First-principles data

Task: estimate the r2SCAN result for the (041) face of Ho₂Ni₂Pb (Cmmm, orthorhombic) (no spin).
Answer: electron work function 3.60 eV

Task: estimate the r2SCAN result for DyNbO4 (I41/a).
Answer: formation enthalpy -3.48 eV atom⁻¹

Q: What does r2SCAN+rVV10 give for Ga₁₄Se₁₉ (C2, monoclinic)?
A: The crystal density is 4.98 g/cm³, the E_hull (compound itself excluded from the hull) is 39 meV/atom and the cohesive energy (E_coh) is 3.49 eV atom⁻¹.

Q: What does r2SCAN give for Hf₂NbWC₄ (P6₃/mmc, hexagonal)?
A: The formation enthalpy is -0.73 eV atom⁻¹.

Q: What does r2SCAN give for RuOF2 (P6/mmm)?
A: The bulk modulus B is 50 GPa.

Q: What does r2SCAN give for the (112̄0) face of Li₃La(CN₂)₃ (R3c, rhombohedral)?
A: The ionization potential (IP) is 5.34 eV.

Q: What does G0W0@r2SCAN give for HfZr3O8 (P-1)?
A: The calculated Eg (G0W0) is 5.69 eV.

Task: estimate the r2SCAN result for KTa₃InSb₄ (P6/mmm, hexagonal).
Answer: formation enthalpy -0.23 eV atom⁻¹

Q: What does r2SCAN+rVV10 give for the (011̄8) face of K₃Na₃Bi₇Te₁₄ (R3̄, rhombohedral)?
A: The E_surf is 0.39 J m⁻².

Q: What does r2SCAN give for the (001) face of TcGaGe (Cmcm, orthorhombic) (remark: on (001), next to Tc)?
A: The r2SCAN E_act for H₂_ads dissociation is 0.04 eV, the H₂ dissociation TS energy (r2SCAN) is -0.84 eV and the E_ads(dissociated H₂, adjacent fragments, r2SCAN) is -0.93 eV.

Task: estimate the r2SCAN+rVV10 result for Mg4CdS5 (I-4).
Answer: magnetic moment 0.00 μB/atom

Task: estimate the PBEsol result for MnAg3In2 (Pm).
Answer: maximum magnetic moment on an individual atom 3.84 μ_B, magnetisation μ0M 0.00 T, unsigned degree of spin polarisation at EF 0.00 % and energy gain of the FM state over the most stable alternative spin configuration -29 meV per magnetic atom